AsF₅Fr₂O (space group I4mm), at p = 4.5 GPa | B3LYP | computed bandgap 5.34 eV
C18H14N2O2Se2 (space group P21/c) | rVV10 | computed smallest direct gap 1.719 eV
AgNb₆Ni (space group Pm3̄) | DFT-PBEsol | bulk modulus K 189 GPa
BaCu₂O₈Sr (space group P1) | DFT-r2SCAN (remark: doubtful) | electron effective mass 1.87 m_e